DFT results

HSE run on tin selenide Sn₅Se₄ (P2₁/c, no. 14) finished: calculated least direct gap = 0.76 eV
HSE run on silver zinc indium telluride AgZn₂InTe₄ (I-42m, no. 121) finished: calculated least direct gap = 1.47 eV, density = 5.69 g/cm³, energy above competing phases = 9 meV/atom
r2SCANh run on gallium aluminum arsenide GaAl₂As₃ (Cc, no. 9) finished: calculated least direct gap = 2.57 eV, calculated band gap with spin-orbit coupling = 2.13 eV, density = 4.25 g/cm³, energy above competing phases = 4 meV/atom
HSE run on KAlTe2 (I4/mcm) finished: calculated least direct gap = 2.54 eV
HSE run on lead tin telluride PbSn₄Te₅ (I4/mmm, no. 139) finished: calculated least direct gap = 0.35 eV
HSE run on chalcopyrite AgGaS₂ (I-42d, no. 122) finished: calculated least direct gap = 2.29 eV; vs expt.: band gap = 2.7 eV
HSE run on cadmium beryllium selenide Cd₄BeSe₅ (I-4, no. 82) finished: calculated least direct gap = 1.93 eV
HSE run on barium gallium oxide Ba₂Ga₂O₅ (Pbca, no. 61) finished: calculated least direct gap = 4.84 eV, calculated band gap with spin-orbit coupling = 4.79 eV, density = 5.71 g/cm³, energy above competing phases = 37 meV/atom
HSE run on CdGa₄Sb₄Se (Imm2, no. 44) finished: calculated least direct gap = 0.56 eV
HSE run on Ba₃Ta₆Si₄O₂₆ (P-62m, no. 189) finished: calculated least direct gap = 4.64 eV, calculated band gap with spin-orbit coupling = 4.62 eV, density = 6.15 g/cm³, energy above competing phases = -24 meV/atom
HSE run on SrCrTeO₆ (P312, no. 149) finished: calculated least direct gap = 2.92 eV
HSE run on Bi₄As₂S₃ (P-3m1, no. 164) finished: calculated least direct gap = 1.09 eV